According to PW91, the point defect V_C (q = 0) in cubic dititanium carbide (24-atom host supercell, C-rich regime) (remark: doubtful: it includes the strain energy of another functional's geometry) has a formation energy of 2.93 eV.

According to PW91, the point defect V_Si (q = 0) (site 2 of 5) in Si7C (space group Amm2) (32-atom host supercell, Si-rich regime) (remark: doubtful: it includes the strain energy of another functional's geometry) has a formation energy of 1.08 eV.

At the PBEsol0 level, the point defect O_i (q = 0) in ordered Sn0.5Ge0.5O (space group P4/nmm) (supercell of 32 atoms) shows a computed widest gap near the Fermi level of 2.532 eV and a computed gap between filled and empty levels of 2.532 eV.

According to PBE, B33 ZrNi (space group Cmcm) has a density of states within about 0.2 eV of the Fermi level of 0.731 states/eV per atom and a mean Fermi velocity of 3.111 10⁵ m/s.

According to r2SCAN, the point defect Fe_Ni in NiCuZn2 (space group Pmmm) (doped at 1 in 8, biaxially strained by -2.4% in the (010) plane (tetragonal {001})) (remark: doubtful: it includes the strain energy of another functional's geometry) has a substitution energy of 0.78 eV.

At the r2SCAN+rVV10 level, the Ba3Al2Si2 (100) surface (space group Immm) (d_slab = 8.5 Å) shows a work function of 2.78 eV.

In experiments on BeSe (F-43m), the band gap is 4.0 eV. At the r2SCAN0 level, B3 beryllium selenide shows a computed band gap of 4.51 eV.

According to PBE, KYC4 (space group C2/m) has a formation energy of 0.10 eV/atom.